Relaxed structures from a DFT study of an adatom of N on free-standing monolayer GaSe

They can include metastable forms and reference structures, such as a clean host or a free molecule. Learned potentials proposed many of the starting structures, and made any amorphous part.

A slab (Ga72NSe72, charge +2, net moment 1 μB), relaxed in r2SCAN+rVV10:
145
Lattice="22.5035 0 0 -11.2517 19.4886 0 0 0 21" pbc="T T F"
Se 0.006 2.189 7.41
Se 3.748 2.164 7.448
Se 15.004 2.164 7.446
Se 18.747 2.189 7.408
Se -1.875 5.412 7.447
Se 1.879 5.416 7.433
Se 16.874 5.416 7.432
Se 3.751 8.661 7.43
Se 15.001 8.661 7.429
Se 5.625 11.906 7.434
Se 9.376 11.912 7.448
Se 13.127 11.906 7.434
Se 7.483 15.141 7.41
Se 11.269 15.141 7.411
Se -7.503 15.159 7.448
Se 3.752 15.158 7.446
Se -9.353 18.399 7.411
Se -5.622 18.408 7.434
Se -1.876 18.407 7.43
Se 1.871 18.407 7.432
Se 5.603 18.398 7.409
Se 7.497 2.158 7.454
Se 11.255 2.158 7.454
Se 5.618 5.414 7.455
Se 9.376 5.413 7.49
Se 13.135 5.414 7.454
Se -3.756 8.656 7.459
Se 0.006 8.655 7.458
Se 7.497 8.668 7.456
Se 11.256 8.668 7.455
Se -5.634 11.908 7.46
Se -1.875 11.91 7.492
Se 1.883 11.908 7.457
Se -3.753 15.166 7.459
Se 0.002 15.165 7.457
Se 9.377 18.406 7.511
Ga 0.053 0.031 8.533
Ga 18.699 0.031 8.531
Ga 9.376 16.179 8.534
Ga -1.876 3.245 8.588
Ga 5.623 3.246 8.604
Ga 9.376 3.229 8.601
Ga 13.13 3.246 8.603
Ga 1.881 3.261 8.6
Ga 16.872 3.261 8.598
Ga 0.007 6.485 8.605
Ga 3.741 6.506 8.605
Ga 7.485 6.505 8.602
Ga 11.268 6.505 8.601
Ga 15.011 6.506 8.604
Ga 18.746 6.484 8.604
Ga -1.875 9.725 8.603
Ga 1.887 9.738 8.606
Ga 5.612 9.748 8.605
Ga 9.376 9.748 8.604
Ga 13.14 9.747 8.605
Ga 16.864 9.737 8.606
Ga -3.767 13.002 8.604
Ga 0.017 13.002 8.604
Ga 3.763 12.993 8.605
Ga 7.492 12.982 8.6
Ga 11.26 12.982 8.601
Ga 14.988 12.993 8.606
Ga -9.379 16.242 8.59
Ga 5.628 16.241 8.588
Ga -5.633 16.252 8.606
Ga -1.875 16.255 8.606
Ga 1.882 16.251 8.604
Ga -7.487 19.487 8.6
Ga -3.747 19.476 8.605
Ga -0.004 19.475 8.604
Ga 3.737 19.486 8.598
Ga 3.786 0.001 11.038
Ga 14.967 0.001 11.036
Ga 0.248 0.143 10.955
Ga 18.505 0.143 10.954
Ga -1.876 3.247 11.022
Ga 5.626 3.248 11.039
Ga 9.376 3.23 11.04
Ga 13.127 3.248 11.037
Ga 1.894 3.278 11.038
Ga 16.859 3.278 11.036
Ga 0.006 6.485 11.037
Ga 3.744 6.509 11.038
Ga 7.485 6.505 11.041
Ga 11.268 6.505 11.04
Ga 15.009 6.508 11.037
Ga 18.747 6.484 11.037
Ga -1.875 9.725 11.043
Ga 1.887 9.738 11.041
Ga 5.611 9.744 11.038
Ga 9.376 9.744 11.039
Ga 13.141 9.744 11.038
Ga 16.865 9.737 11.04
Ga -3.767 13.002 11.043
Ga 0.017 13.002 11.043
Ga 3.762 12.993 11.037
Ga 7.484 12.961 11.038
Ga 11.268 12.961 11.039
Ga 14.989 12.993 11.038
Ga 9.376 15.955 10.956
Ga -9.378 16.241 11.024
Ga 5.626 16.241 11.023
Ga -5.633 16.251 11.038
Ga -1.875 16.254 11.04
Ga 1.882 16.25 11.037
Ga -3.743 19.477 11.038
Ga -0.007 19.477 11.037
Se 9.376 18.406 11.796
Se 0.008 2.187 12.22
Se 3.751 2.166 12.197
Se 7.499 2.159 12.189
Se 11.255 2.159 12.188
Se 15.002 2.165 12.195
Se 18.744 2.187 12.22
Se -1.876 5.4 12.191
Se 1.88 5.421 12.214
Se 5.619 5.414 12.189
Se 9.377 5.413 12.153
Se 13.134 5.414 12.188
Se 16.872 5.42 12.212
Se -3.755 8.654 12.187
Se 0.005 8.654 12.189
Se 3.751 8.661 12.216
Se 7.497 8.667 12.188
Se 11.256 8.667 12.189
Se 15 8.66 12.216
Se -5.635 11.909 12.188
Se -1.875 11.91 12.155
Se 1.884 11.91 12.19
Se 5.622 11.902 12.214
Se 9.376 11.91 12.197
Se 13.13 11.901 12.214
Se 7.486 15.14 12.221
Se 11.266 15.14 12.222
Se -7.513 15.164 12.193
Se -3.755 15.166 12.188
Se 0.004 15.165 12.189
Se 3.762 15.164 12.192
Se -9.354 18.403 12.221
Se -5.617 18.407 12.214
Se -1.875 18.407 12.216
Se 1.867 18.407 12.213
Se 5.603 18.402 12.22
N 9.375 18.409 13.592

A slab (Ga72NSe72, charge +1, net moment 2 μB), relaxed in r2SCAN+rVV10:
145
Lattice="22.5035 0 0 -11.2517 19.4886 0 0 0 21" pbc="T T F"
Se 7.522 2.173 7.945
Se 5.643 5.427 7.945
Se 3.752 8.67 7.948
Se -1.866 18.402 7.948
Se 0.021 2.184 7.998
Se 3.774 2.178 7.956
Se 11.268 2.171 7.958
Se 15.016 2.17 7.987
Se 18.762 2.153 8.032
Se -1.874 5.399 8.002
Se 1.885 5.431 7.954
Se 9.394 5.423 7.955
Se 13.14 5.418 7.976
Se 16.885 5.404 7.999
Se -3.754 8.653 7.985
Se -0.007 8.655 7.973
Se 7.514 8.672 7.958
Se 11.263 8.669 7.975
Se 15.005 8.662 7.99
Se -5.634 11.909 7.985
Se -1.885 11.903 7.972
Se 1.866 11.904 7.965
Se 5.62 11.909 7.957
Se 9.388 11.918 7.987
Se 13.123 11.919 7.999
Se -7.512 15.164 8.002
Se -3.758 15.153 7.973
Se -0.008 15.151 7.965
Se 3.741 15.152 7.977
Se 7.492 15.159 8.006
Se 11.247 15.171 8.032
Se -9.348 18.413 7.997
Se -5.604 18.404 7.952
Se 1.872 18.4 7.958
Se 5.623 18.397 8.007
Se 9.406 18.421 8.127
Ga 3.807 0.021 9.123
Ga 7.523 0.01 9.108
Ga 11.248 0.005 9.114
Ga 14.971 0.006 9.129
Ga 1.923 3.284 9.124
Ga 5.658 3.266 9.108
Ga 9.391 3.258 9.114
Ga 13.128 3.256 9.135
Ga 0.012 6.496 9.138
Ga 3.771 6.509 9.109
Ga 7.518 6.503 9.114
Ga 11.261 6.501 9.131
Ga 15.005 6.498 9.15
Ga -5.625 9.744 9.149
Ga -1.878 9.741 9.139
Ga 1.875 9.737 9.123
Ga 5.629 9.737 9.113
Ga 9.385 9.739 9.135
Ga 13.13 9.744 9.15
Ga -3.754 12.989 9.139
Ga -0.01 12.986 9.128
Ga 3.74 12.977 9.127
Ga 7.491 12.962 9.128
Ga -5.618 16.25 9.138
Ga -1.881 16.243 9.123
Ga 1.857 16.238 9.127
Ga 5.599 16.224 9.149
Ga 0.086 0.047 9.164
Ga -1.858 3.25 9.171
Ga 16.873 3.253 9.17
Ga -3.749 6.497 9.156
Ga -7.499 12.991 9.156
Ga 11.255 12.985 9.17
Ga 9.361 16.216 9.166
Ga -9.365 16.253 9.171
Ga 7.474 19.486 9.166
Ga 7.539 0.014 11.54
Ga 11.228 0.007 11.546
Ga 5.671 3.273 11.54
Ga 9.392 3.261 11.546
Ga 3.781 6.52 11.541
Ga 7.521 6.502 11.546
Ga 5.62 9.718 11.545
Ga 3.872 0.032 11.552
Ga 14.89 0.015 11.559
Ga 18.47 0.063 11.584
Ga 0.336 0.191 11.587
Ga -1.84 3.245 11.601
Ga 1.962 3.334 11.554
Ga 13.12 3.261 11.568
Ga 16.865 3.258 11.606
Ga -3.748 6.498 11.587
Ga 0.014 6.498 11.571
Ga 11.259 6.5 11.564
Ga 15.003 6.498 11.583
Ga -5.624 9.745 11.581
Ga -1.879 9.741 11.57
Ga 1.871 9.732 11.556
Ga 9.384 9.73 11.567
Ga 13.13 9.742 11.583
Ga 7.458 12.886 11.557
Ga -7.498 12.993 11.587
Ga -3.754 12.989 11.57
Ga -0.016 12.982 11.56
Ga 3.724 12.961 11.559
Ga 11.255 12.975 11.605
Ga 9.288 15.962 11.585
Ga -1.887 16.242 11.555
Ga 1.835 16.232 11.559
Ga 5.547 16.196 11.578
Ga -9.36 16.271 11.601
Ga -5.615 16.25 11.57
Se 3.805 2.196 12.712
Se 7.527 2.175 12.707
Se 11.252 2.166 12.717
Se 14.985 2.161 12.744
Se -1.866 5.411 12.743
Se 5.647 5.429 12.707
Se 9.385 5.418 12.717
Se 13.127 5.416 12.737
Se 1.92 5.464 12.731
Se -3.749 8.661 12.743
Se -0.001 8.658 12.727
Se 3.755 8.663 12.718
Se 7.502 8.66 12.716
Se 11.254 8.659 12.737
Se 15.005 8.662 12.744
Se -5.625 11.91 12.743
Se -1.882 11.905 12.731
Se 1.856 11.893 12.722
Se 5.589 11.864 12.732
Se 9.364 11.897 12.743
Se -0.024 15.148 12.722
Se 3.694 15.124 12.736
Se -7.497 15.166 12.743
Se -3.752 15.157 12.727
Se -5.558 18.418 12.73
Se -1.871 18.407 12.718
Se 1.818 18.396 12.733
N 10.237 18.89 12.671
Se 18.765 2.152 12.782
Se 0.107 2.295 12.776
Se 16.88 5.415 12.758
Se 13.13 11.91 12.757
Se 7.386 15.033 12.771
Se 11.246 15.175 12.782
Se -9.205 18.432 12.776
Se 5.463 18.368 12.771
Se 8.784 18.065 13.055

A slab (Ga72NSe72, charge +1), relaxed in r2SCAN+rVV10:
145
Lattice="22.5035 0 0 -11.2517 19.4886 0 0 0 21" pbc="T T F"
Se 3.768 2.177 7.891
Se 7.512 2.172 7.893
Se 11.257 2.171 7.898
Se 15.008 2.173 7.902
Se 18.767 2.169 7.919
Se -1.871 5.404 7.912
Se 1.88 5.417 7.905
Se 5.636 5.422 7.896
Se 9.388 5.422 7.892
Se 13.135 5.423 7.901
Se 16.883 5.413 7.907
Se -3.751 8.657 7.906
Se -0.004 8.654 7.904
Se 3.751 8.664 7.895
Se 7.508 8.667 7.903
Se 11.262 8.667 7.903
Se 15.004 8.664 7.913
Se -5.63 11.91 7.906
Se -1.882 11.904 7.9
Se 1.866 11.902 7.893
Se 5.618 11.907 7.888
Se 9.386 11.913 7.91
Se 13.129 11.917 7.91
Se 3.734 15.148 7.883
Se -7.506 15.165 7.91
Se -3.758 15.156 7.902
Se -0.011 15.151 7.891
Se 7.486 15.159 7.891
Se 11.262 15.17 7.928
Se -5.619 18.407 7.898
Se -1.874 18.404 7.89
Se 1.866 18.4 7.882
Se 5.614 18.392 7.876
Se 9.417 18.435 7.896
Se 0.017 2.148 7.961
Se -9.384 18.431 7.964
Ga 11.246 0.002 9.047
Ga 14.985 -0.001 9.026
Ga 7.493 12.981 9.034
Ga 1.858 16.234 9.047
Ga 5.595 16.229 9.041
Ga 9.364 16.269 8.987
Ga 7.503 19.468 8.989
Ga 3.783 0.024 9.063
Ga 7.511 0.006 9.051
Ga -1.858 3.256 9.088
Ga 1.909 3.26 9.068
Ga 5.643 3.258 9.057
Ga 9.382 3.259 9.054
Ga 13.125 3.26 9.055
Ga 16.88 3.255 9.064
Ga -3.746 6.497 9.071
Ga 0.003 6.495 9.07
Ga 3.761 6.502 9.056
Ga 7.513 6.497 9.057
Ga 11.257 6.501 9.063
Ga 15.008 6.499 9.071
Ga -5.622 9.746 9.07
Ga -1.877 9.742 9.066
Ga 1.871 9.739 9.059
Ga 5.625 9.741 9.054
Ga 9.386 9.738 9.061
Ga 13.132 9.748 9.072
Ga -7.496 12.996 9.071
Ga -3.753 12.99 9.065
Ga -0.009 12.987 9.057
Ga 3.736 12.982 9.05
Ga 11.26 12.991 9.071
Ga -5.623 16.245 9.067
Ga -1.881 16.239 9.056
Ga -9.356 16.252 9.088
Ga 0.006 0.006 9.158
Ga 9.294 16.113 11.415
Ga 7.362 19.457 11.414
Ga 3.834 0.033 11.49
Ga 7.528 0.01 11.485
Ga 11.241 0.005 11.48
Ga 14.936 0.016 11.457
Ga -1.847 3.246 11.515
Ga 16.882 3.241 11.496
Ga 1.943 3.295 11.497
Ga 5.653 3.263 11.489
Ga 9.385 3.262 11.486
Ga 13.121 3.264 11.488
Ga -3.745 6.495 11.503
Ga 0.004 6.493 11.503
Ga 3.773 6.513 11.49
Ga 7.517 6.497 11.489
Ga 11.258 6.501 11.496
Ga 15.009 6.494 11.504
Ga -5.622 9.745 11.501
Ga -1.877 9.741 11.498
Ga 1.871 9.738 11.491
Ga 5.625 9.735 11.487
Ga 9.388 9.732 11.494
Ga 13.13 9.751 11.506
Ga 7.484 12.929 11.466
Ga -7.496 12.996 11.503
Ga -3.752 12.99 11.497
Ga -0.01 12.986 11.489
Ga 3.732 12.977 11.482
Ga 11.252 12.996 11.503
Ga -5.622 16.245 11.5
Ga -1.881 16.24 11.488
Ga 1.851 16.233 11.479
Ga 5.567 16.215 11.471
Ga -9.354 16.266 11.515
Ga 0.13 0.073 11.607
Se 18.77 2.09 12.633
Se 7.521 2.173 12.648
Se 11.258 2.167 12.641
Se 15 2.157 12.638
Se 7.506 8.667 12.646
Se 5.615 11.906 12.65
Se 9.37 11.915 12.645
Se 3.722 15.142 12.649
Se 7.452 15.123 12.645
Se -0.009 15.154 12.649
Se 11.205 15.21 12.64
Se -1.865 18.406 12.649
Se 1.862 18.401 12.642
Se 5.554 18.387 12.643
Se 3.793 2.186 12.668
Se 0.066 2.271 12.709
Se -1.875 5.409 12.67
Se 1.901 5.442 12.662
Se 5.643 5.426 12.651
Se 9.387 5.419 12.658
Se 13.132 5.416 12.661
Se 16.889 5.395 12.666
Se -3.75 8.658 12.663
Se 0 8.659 12.658
Se 3.756 8.671 12.654
Se 11.257 8.665 12.665
Se 15.006 8.662 12.663
Se -5.626 11.91 12.663
Se -1.878 11.907 12.658
Se 1.867 11.903 12.651
Se 13.122 11.927 12.67
Se -7.499 15.158 12.671
Se -3.751 15.158 12.655
Se -9.24 18.41 12.7
Se -5.583 18.412 12.66
Se 8.863 18.15 13.124
N 10.391 18.958 13.123

A slab (Ga72NSe72, net moment 1 μB), relaxed in r2SCAN+rVV10:
145
Lattice="22.5035 0 0 -11.2517 19.4886 0 0 0 21" pbc="T T F"
Se 3.765 2.176 7.845
Se 7.516 2.173 7.831
Se 11.268 2.172 7.833
Se 1.878 5.413 7.848
Se 5.64 5.424 7.833
Se 9.394 5.425 7.835
Se 3.75 8.663 7.829
Se 7.515 8.674 7.838
Se -1.886 11.902 7.849
Se 1.867 11.903 7.84
Se 5.621 11.91 7.83
Se -0.009 15.151 7.838
Se 3.744 15.152 7.844
Se -5.618 18.405 7.839
Se -1.87 18.404 7.824
Se 1.874 18.4 7.825
Se 18.771 2.15 7.917
Se 15.02 2.172 7.855
Se -1.87 5.392 7.884
Se 13.141 5.421 7.853
Se 16.888 5.403 7.878
Se -0.006 8.649 7.856
Se -3.753 8.652 7.864
Se 11.264 8.674 7.856
Se 15.004 8.666 7.868
Se -5.636 11.913 7.865
Se 9.391 11.924 7.863
Se 13.119 11.93 7.884
Se -7.518 15.173 7.886
Se -3.763 15.157 7.855
Se 7.504 15.166 7.896
Se 11.241 15.188 7.934
Se 5.632 18.401 7.883
Se 0.015 2.13 7.968
Se -9.397 18.437 7.971
Se 9.407 18.425 7.964
Ga 3.793 0.025 9.028
Ga 7.514 0.006 8.988
Ga 11.252 0.003 8.984
Ga 14.984 0.003 8.999
Ga 16.886 3.242 9.047
Ga 1.912 3.264 9.036
Ga 5.645 3.259 8.996
Ga 9.391 3.257 8.99
Ga 13.137 3.253 9.007
Ga -3.743 6.491 9.035
Ga 0.008 6.487 9.026
Ga 3.761 6.5 8.994
Ga 7.515 6.505 8.993
Ga 11.263 6.504 9.007
Ga 15.011 6.498 9.026
Ga -5.623 9.746 9.025
Ga -1.878 9.74 9.016
Ga 1.875 9.736 9
Ga 5.627 9.742 8.989
Ga 9.385 9.753 9.012
Ga 13.131 9.755 9.029
Ga -7.501 13.003 9.038
Ga -3.755 12.992 9.015
Ga -0.008 12.987 9.001
Ga 3.743 12.983 8.998
Ga 7.494 12.973 9.008
Ga -1.88 16.244 8.997
Ga 1.864 16.239 8.995
Ga 5.604 16.229 9.027
Ga -5.628 16.252 9.024
Ga -1.861 3.246 9.08
Ga 11.248 13.007 9.058
Ga -9.369 16.255 9.086
Ga 9.357 16.257 9.085
Ga 7.496 19.474 9.068
Ga 0 0 9.216
Ga 3.856 0.029 11.45
Ga 7.538 0.008 11.419
Ga 11.244 0.003 11.415
Ga 14.934 0.004 11.425
Ga 5.658 3.267 11.429
Ga 9.395 3.26 11.421
Ga 13.136 3.254 11.439
Ga 3.772 6.515 11.425
Ga 7.52 6.506 11.424
Ga 11.263 6.503 11.439
Ga -1.877 9.741 11.447
Ga 1.873 9.735 11.432
Ga 5.621 9.731 11.421
Ga 9.386 9.75 11.444
Ga 7.467 12.925 11.433
Ga -3.753 12.99 11.447
Ga -0.012 12.985 11.432
Ga 3.731 12.97 11.431
Ga -1.881 16.243 11.428
Ga 1.848 16.235 11.428
Ga -1.842 3.245 11.507
Ga 16.895 3.231 11.48
Ga 1.944 3.305 11.461
Ga -3.742 6.494 11.466
Ga 0.012 6.492 11.46
Ga 15.012 6.495 11.458
Ga -5.622 9.746 11.456
Ga 13.129 9.757 11.461
Ga -7.497 13.001 11.469
Ga 11.244 13.022 11.491
Ga 5.563 16.206 11.456
Ga 9.278 16.166 11.52
Ga -9.355 16.275 11.512
Ga -5.619 16.253 11.458
Ga 7.397 19.443 11.499
Ga 0.123 0.059 11.67
Se 18.77 2.131 12.648
Se 3.808 2.195 12.615
Se 7.531 2.175 12.581
Se 11.259 2.166 12.584
Se 14.995 2.156 12.611
Se -1.87 5.426 12.637
Se 5.649 5.432 12.585
Se 9.388 5.42 12.59
Se 13.131 5.414 12.606
Se 16.884 5.407 12.624
Se 1.918 5.462 12.618
Se -3.749 8.664 12.617
Se 0.002 8.664 12.603
Se 3.757 8.667 12.592
Se 7.505 8.667 12.588
Se 11.255 8.664 12.609
Se 15.005 8.665 12.615
Se -5.621 11.909 12.618
Se -1.878 11.907 12.603
Se 1.859 11.897 12.592
Se 5.595 11.875 12.6
Se 9.364 11.909 12.619
Se 13.125 11.923 12.63
Se 3.697 15.127 12.604
Se 7.401 15.054 12.627
Se -7.481 15.155 12.639
Se -3.744 15.157 12.601
Se -0.017 15.15 12.589
Se -5.547 18.418 12.615
Se -1.86 18.408 12.588
Se 1.836 18.398 12.594
Se 5.494 18.375 12.62
Se 0.093 2.301 12.677
Se 11.233 15.2 12.66
Se -9.181 18.423 12.668
Se 8.814 18.101 13.055
N 10.411 18.904 13.176

A slab (Ga72NSe72, net moment 1 μB), relaxed in r2SCAN+rVV10:
145
Lattice="22.5035 0 0 -11.2517 19.4886 0 0 0 21" pbc="T T F"
Se 3.77 2.165 7.937
Se 7.518 2.169 7.927
Se 11.27 2.168 7.939
Se 1.881 5.436 7.915
Se 5.641 5.42 7.918
Se 9.396 5.417 7.926
Se -0.01 8.654 7.948
Se 3.753 8.676 7.908
Se 7.515 8.67 7.919
Se 11.267 8.663 7.94
Se -1.889 11.905 7.945
Se 1.862 11.91 7.931
Se 5.619 11.915 7.914
Se 9.389 11.917 7.939
Se -0.014 15.156 7.94
Se 3.74 15.159 7.945
Se -1.885 18.404 7.932
Se 1.867 18.402 7.934
Se 15.026 2.168 7.972
Se -1.872 5.386 7.991
Se 13.146 5.411 7.953
Se 16.896 5.384 7.989
Se -3.752 8.646 7.961
Se 15.013 8.648 7.961
Se -5.634 11.908 7.959
Se 13.13 11.91 7.961
Se -7.518 15.17 7.978
Se -3.768 15.159 7.952
Se 7.495 15.166 7.968
Se 11.256 15.166 7.984
Se -9.406 18.432 8.045
Se -5.639 18.41 7.955
Se 5.633 18.409 8.015
Se 18.778 2.125 8.063
Se 0.021 2.15 8.053
Se 9.403 18.417 8.082
Ga 3.761 0.02 9.139
Ga 7.499 0.008 9.095
Ga 11.241 0 9.091
Ga 14.971 0.003 9.118
Ga 13.138 3.248 9.115
Ga 1.929 3.291 9.105
Ga 5.646 3.257 9.086
Ga 9.39 3.253 9.089
Ga -3.741 6.488 9.14
Ga 0.012 6.49 9.116
Ga 3.765 6.513 9.07
Ga 7.516 6.503 9.078
Ga 11.265 6.497 9.1
Ga 15.018 6.484 9.127
Ga -5.622 9.741 9.12
Ga -1.88 9.742 9.111
Ga 1.876 9.741 9.087
Ga 5.631 9.747 9.07
Ga 9.386 9.745 9.091
Ga 13.137 9.739 9.113
Ga -7.504 12.996 9.125
Ga -3.758 12.993 9.112
Ga -0.012 12.989 9.098
Ga 3.743 12.984 9.089
Ga 7.495 12.977 9.085
Ga 11.256 12.991 9.124
Ga -5.634 16.25 9.123
Ga -1.888 16.243 9.1
Ga 1.86 16.24 9.1
Ga 5.606 16.225 9.129
Ga 9.374 16.214 9.15
Ga -1.851 3.244 9.199
Ga 16.89 3.231 9.175
Ga -9.38 16.251 9.162
Ga 7.507 19.45 9.217
Ga 0.011 0.018 9.292
Ga 7.502 0.011 11.527
Ga 11.217 0.001 11.523
Ga 14.898 0.003 11.542
Ga 5.66 3.266 11.518
Ga 9.391 3.257 11.52
Ga 13.134 3.251 11.547
Ga 1.98 3.37 11.522
Ga 3.786 6.544 11.501
Ga 7.521 6.505 11.509
Ga 11.263 6.498 11.531
Ga -1.88 9.746 11.542
Ga 1.876 9.742 11.519
Ga 5.63 9.744 11.501
Ga 9.386 9.742 11.523
Ga 13.136 9.737 11.545
Ga 7.473 12.934 11.512
Ga -3.759 12.993 11.543
Ga -0.016 12.987 11.528
Ga 3.731 12.971 11.521
Ga -1.894 16.243 11.532
Ga 1.84 16.233 11.533
Ga 3.785 0.03 11.569
Ga -1.816 3.243 11.627
Ga 16.907 3.217 11.608
Ga -3.74 6.495 11.571
Ga 0.019 6.501 11.551
Ga 15.018 6.482 11.559
Ga -5.623 9.743 11.551
Ga -7.503 12.996 11.556
Ga 11.255 12.986 11.556
Ga 9.328 16.132 11.572
Ga 5.564 16.202 11.558
Ga -9.379 16.261 11.591
Ga -5.633 16.252 11.555
Ga 0.102 0.139 11.739
Ga 7.334 19.441 11.655
Se 3.802 2.209 12.703
Se 7.524 2.178 12.684
Se 11.252 2.164 12.688
Se 14.988 2.154 12.728
Se -1.862 5.436 12.737
Se 5.647 5.437 12.666
Se 9.385 5.42 12.682
Se 13.128 5.413 12.707
Se 16.891 5.402 12.735
Se 1.943 5.506 12.705
Se -3.749 8.668 12.716
Se 0.004 8.673 12.692
Se 3.769 8.688 12.676
Se 7.505 8.667 12.67
Se 11.254 8.66 12.694
Se 15.009 8.653 12.71
Se -5.628 11.909 12.71
Se -1.883 11.91 12.7
Se 1.859 11.9 12.683
Se 5.604 11.884 12.683
Se 9.366 11.901 12.692
Se 13.129 11.899 12.712
Se -0.026 15.149 12.691
Se 3.695 15.123 12.702
Se 7.42 15.061 12.708
Se 11.249 15.143 12.739
Se -7.499 15.157 12.724
Se -3.758 15.158 12.703
Se -5.599 18.419 12.713
Se -1.893 18.408 12.692
Se 1.802 18.393 12.706
Se 5.442 18.363 12.745
Se 18.79 2.122 12.781
Se 0.173 2.376 12.751
Se -9.291 18.412 12.779
Se 8.854 18.011 13.092
N 10.024 19.359 13.067

A slab (Ga72NSe72, charge +1), relaxed in HSE06:
145
Lattice="22.6561 0 0 -11.328 19.6207 0 0 0 21" pbc="T T F"
Se 7.571 2.187 7.941
Se 5.68 5.463 7.941
Se 9.457 5.46 7.948
Se 3.777 8.728 7.943
Se -1.881 18.527 7.943
Se 0.021 2.194 8.005
Se 3.798 2.192 7.953
Se 11.342 2.185 7.951
Se 15.116 2.186 7.98
Se 18.89 2.173 8.026
Se -1.886 5.436 7.998
Se 16.999 5.442 7.993
Se 1.897 5.467 7.95
Se 13.228 5.455 7.969
Se -3.78 8.712 7.981
Se -0.007 8.714 7.969
Se 7.564 8.73 7.951
Se 11.339 8.727 7.969
Se 15.106 8.721 7.983
Se -5.673 11.991 7.981
Se -1.898 11.984 7.967
Se 1.879 11.986 7.96
Se 5.657 11.989 7.951
Se 9.451 11.997 7.98
Se 13.213 11.999 7.993
Se -7.563 15.269 7.998
Se -3.785 15.257 7.969
Se -0.008 15.254 7.96
Se 3.767 15.255 7.972
Se 7.541 15.258 7.997
Se 11.327 15.272 8.025
Se -9.417 18.542 8.005
Se -5.645 18.529 7.95
Se 1.883 18.525 7.952
Se 5.657 18.522 7.997
Se 9.471 18.548 8.13
Ga 3.832 0.024 9.118
Ga 7.572 0.01 9.098
Ga 11.322 0.006 9.101
Ga 15.071 0.007 9.116
Ga 18.848 0 9.143
Ga 1.937 3.307 9.118
Ga 5.694 3.287 9.098
Ga 9.453 3.28 9.101
Ga 13.214 3.279 9.121
Ga -3.775 6.541 9.145
Ga 0.012 6.541 9.128
Ga 7.568 6.546 9.101
Ga 11.336 6.544 9.118
Ga 15.105 6.543 9.136
Ga 3.795 6.552 9.098
Ga -5.663 9.81 9.136
Ga -1.891 9.808 9.127
Ga 1.888 9.804 9.111
Ga 5.666 9.802 9.101
Ga 9.447 9.804 9.121
Ga 13.219 9.809 9.136
Ga 7.541 13.048 9.116
Ga -7.55 13.08 9.145
Ga -3.78 13.078 9.127
Ga -0.01 13.074 9.116
Ga 3.765 13.064 9.114
Ga 1.869 16.349 9.115
Ga 5.637 16.335 9.134
Ga 9.425 16.322 9.143
Ga -5.657 16.36 9.128
Ga -1.894 16.353 9.111
Ga 0.085 0.048 9.177
Ga -1.869 3.274 9.164
Ga 16.985 3.277 9.156
Ga 11.331 13.071 9.155
Ga -9.427 16.365 9.163
Ga 3.895 0.032 11.572
Ga 7.588 0.014 11.554
Ga 11.303 0.008 11.558
Ga 14.989 0.016 11.571
Ga 18.573 0.083 11.584
Ga 0.321 0.185 11.629
Ga -1.851 3.272 11.618
Ga 5.707 3.295 11.555
Ga 9.453 3.283 11.558
Ga 13.205 3.283 11.578
Ga 16.973 3.286 11.616
Ga 1.976 3.357 11.572
Ga -3.773 6.543 11.6
Ga 0.016 6.545 11.586
Ga 7.57 6.545 11.558
Ga 11.333 6.543 11.575
Ga 15.102 6.544 11.594
Ga 3.806 6.564 11.555
Ga -5.663 9.811 11.593
Ga -1.892 9.808 11.583
Ga 1.885 9.8 11.569
Ga 5.659 9.784 11.558
Ga 9.446 9.793 11.578
Ga 13.218 9.806 11.594
Ga 3.75 13.05 11.571
Ga 7.508 12.972 11.571
Ga -7.547 13.081 11.6
Ga -3.779 13.078 11.583
Ga -0.016 13.071 11.572
Ga 11.333 13.055 11.616
Ga 9.358 16.042 11.584
Ga 1.849 16.343 11.571
Ga 5.589 16.307 11.588
Ga -9.42 16.381 11.617
Ga -5.652 16.361 11.586
Ga -1.898 16.353 11.569
Se 3.831 2.212 12.724
Se 7.577 2.19 12.713
Se 11.326 2.181 12.722
Se 15.084 2.177 12.748
Se 1.933 5.504 12.74
Se 5.685 5.466 12.713
Se 9.448 5.454 12.722
Se 13.214 5.453 12.741
Se -3.775 8.721 12.749
Se 0 8.72 12.734
Se 3.78 8.723 12.725
Se 7.553 8.718 12.722
Se 11.33 8.717 12.741
Se 15.106 8.721 12.749
Se 5.627 11.945 12.738
Se -5.663 11.991 12.749
Se -1.894 11.986 12.738
Se 1.869 11.976 12.728
Se 9.427 11.974 12.748
Se 3.723 15.23 12.739
Se -3.776 15.26 12.734
Se -0.022 15.251 12.728
Se -5.595 18.542 12.74
Se -1.884 18.532 12.724
Se 1.83 18.521 12.739
N 10.284 19.019 12.705
Se 18.885 2.172 12.788
Se 0.109 2.317 12.788
Se -1.879 5.452 12.752
Se 16.992 5.455 12.762
Se 13.22 11.988 12.762
Se 7.441 15.138 12.777
Se -7.545 15.267 12.752
Se 11.324 15.268 12.787
Se 5.503 18.496 12.778
Se -9.267 18.556 12.788
Se 8.851 18.19 13.059
